Computed values

Q: What does r2SCAN give for Sc_Ti (site 2 of 3) in Al2C4Nb3Ti3 (P3m1) (11.1% Sc substitution)?
A: The lattice constant a is 3.119 Å, the c is 18.86 Å, the mean distance between the dopant and its 3 nearest neighbours is 2.231 Å and the change in cell volume per atom is 1.201 %.

Task: estimate the PBEsol result for Ag2PdSn (P21/m).
Answer: lattice constant a 4.874 Å, cell length b 4.687 Å, c 6.025 Å, D_calc 10.64 g/cm^3, nearest-neighbor distance averaged over all atoms 2.791 Å and β (conventional cell) 90.58 °

Task: estimate the SCAN result for a (010) slab of Na2S3Zn2 (P21/c) (10.6 Å slab).
Answer: ionisation energy 5.21 eV

Task: estimate the vdW-DF2 result for the (11-20) surface of Ga2AsSb (P3m1) (4.2 Å film).
Answer: ionisation energy 5.26 eV